Simulation summary

1. Ag_Ni at the Σ5 (310)[001] STGB of CsCl-type NiAl, substituting on the most compressed Ni site, one solute atom per 0.78 nm²: r2SCAN meta-GGA (remark: not checked against measurements) impurity segregation energy with respect to a substitutional lattice site in bulk NiAl (negative if bound) 0.03 eV